gold gallium germanide Au$_5$Ga$_2$Ge$_2$ (No. 12), (110) face, 10.5 Å slab; DFT (r2SCAN); calculated band-gap energy: 0.00 eV
intermetallic YNi$_2$Zn$_4$, (100)-oriented film, thickness t ≈ 10 Å (ordered-cell indices), Hg substitution at the outermost Zn sites; HISS; calculated band-gap energy: 0.00 eV